{"compound": "V6PtSi", "space_group": "Pm-3", "method": "DFT (r2SCAN)", "enthalpy of formation [eV/atom]": -0.48}
{"compound": "SrRhZn4", "space_group": "Pmma", "method": "DFT (r2SCAN)", "enthalpy of formation [eV/atom]": -0.31}
{"compound": "Ra3Ni2H12", "space_group": "P-3m1", "method": "DFT (r2SCAN)", "enthalpy of formation [eV/atom]": -0.35}
{"compound": "Zr5AlSn2", "space_group": "I4/mcm", "method": "DFT (r2SCAN)", "enthalpy of formation [eV/atom]": -0.59}
{"compound": "HoRhSi", "space_group": "Pnma", "method": "DFT (r2SCAN)", "enthalpy of formation [eV/atom]": -1.14}
{"compound": "K2NaAs", "space_group": "P63/mmc", "method": "r2SCAN+rVV10", "enthalpy of formation [eV/atom]": -0.52}
{"compound": "C7H7CuINO", "space_group": "P212121", "method": "r2SCAN+rVV10", "enthalpy of formation [eV/atom]": -0.14}
{"compound": "V2AuGa", "space_group": "P4/nmm", "method": "DFT (r2SCAN)", "enthalpy of formation [eV/atom]": -0.19}
{"compound": "TaVPd14", "space_group": "P4/mmm", "method": "DFT (r2SCAN)", "enthalpy of formation [eV/atom]": -0.24}
{"compound": "Sc2MgIr", "space_group": "P4/mmm", "method": "DFT (r2SCAN)", "enthalpy of formation [eV/atom]": -0.60}
{"compound": "CuSc2(P2O7)2", "space_group": "P21/c", "method": "DFT (r2SCAN)", "enthalpy of formation [eV/atom]": -2.67}
{"compound": "Ca2Pt2ZnIn3", "space_group": "Cm", "method": "DFT (r2SCAN)", "enthalpy of formation [eV/atom]": -0.77}